Calculated properties

When the gas-phase dissociation BH2(SiMe3) → BH(SiMe3) + H is calculated with B2GP-PLYP-D3(BJ)//ωB97X-D3(BJ) (remark: not checked against measurements), the 0 K bond dissociation energy is 4.20 eV. When the removal of OH from gaseous Mo(OH)$_4$ to leave Mo(OH)$_3$ is calculated with PBE0-D3(BJ)//ωB97X-D3(BJ) (remark: not checked against measurements), the 0 K bond dissociation energy is 3.51 eV. When the gas-phase dissociation ZrCl3(StBu) → ZrCl3 + StBu is calculated with PBE0-D3(BJ)//ωB97X-D3(BJ) (remark: not checked against measurements), the 0 K bond dissociation energy is 3.62 eV. When the gas-phase dissociation BeMe2 → BeMe + CH3 is calculated with ωB97M-V//ωB97X-D3(BJ) (remark: not checked against measurements), the 0 K bond dissociation energy is 4.14 eV. When the gas-phase dissociation RhCp(CO)(py) → Rh(CO)(py) + Cp (py: pyridine) is calculated with r2SCAN-D4//ωB97X-D3(BJ) (remark: not checked against measurements), the 0 K bond dissociation energy is 3.07 eV. When the gas-phase dissociation MoCl4(OtBu) → MoCl4 + OtBu is calculated with ωB97M-V//ωB97X-D3(BJ) (remark: not checked against measurements), the 0 K bond dissociation energy is 2.41 eV. We ran PBE0-D3(BJ)//ωB97X-D3(BJ) on the gas-phase dissociation In(SiMe3)Cl2 → InCl2 + SiMe3 (remark: not checked against measurements) and found that its 0 K bond dissociation energy is 2.76 eV. We ran r2SCAN-D4//ωB97X-D3(BJ) on the gas-phase dissociation GaF3(py) → GaF3 + pyridine (py: pyridine) (remark: not checked against measurements) and found that its 0 K bond dissociation energy is 1.78 eV. When the gas-phase dissociation AlCl2(NMe3) → AlCl2 + NMe3 is calculated with ωB97M-V//ωB97X-D3(BJ) (remark: not checked against measurements), the 0 K bond dissociation energy is 1.36 eV. We ran ωB97M-V//ωB97X-D3(BJ) on the removal of OH from gaseous TaCl$_3$(OH) to leave TaCl$_3$ (remark: not checked against measurements; a ground state's spin is unsure; spin-contaminated) and found that its 0 K bond dissociation energy is 4.81 eV. We ran PBE0-D3(BJ)//ωB97X-D3(BJ) on the removal of CO from gaseous Ir(CO)(PH$_3$) to leave Ir(PH$_3$) (remark: not checked against measurements) and found that its 0 K bond dissociation energy is 2.58 eV. When the gas-phase dissociation HiPr-fmd → (CH3)2CHNHCHNC(CH3)2 + H (parent molecule: N,N'-diisopropylformamidine) is calculated with ωB97M-V//ωB97X-D3(BJ) (remark: not checked against measurements), the 0 K bond dissociation energy is 3.59 eV. We ran r2SCAN-D4//ωB97X-D3(BJ) on the gas-phase dissociation Ta(NtBu)Br3 → Ta(NtBu)Br2 + Br (remark: not checked against measurements) and found that its 0 K bond dissociation energy is 4.32 eV. We ran ωB97M-V//ωB97X-D3(BJ) on the gas-phase dissociation Ru(cod)(CO)2 → Ru(CO)2 + cod (cod: 1,5-cyclooctadiene) (remark: not checked against measurements) and found that its 0 K bond dissociation energy is 2.65 eV. We ran r2SCAN-D4//ωB97X-D3(BJ) on the gas-phase dissociation nacnac → CH3NC(CH3)CHC(CH3)NCH2 + H (parent molecule: the neutral radical of the N,N'-dimethyl-2,4-pentanediiminato ligand) (remark: not checked against measurements) and found that its 0 K bond dissociation energy is 2.30 eV. When the gas-phase dissociation CFClBr → CFBr + Cl is calculated with r2SCAN-D4//ωB97X-D3(BJ) (remark: not checked against measurements), the 0 K bond dissociation energy is 2.83 eV.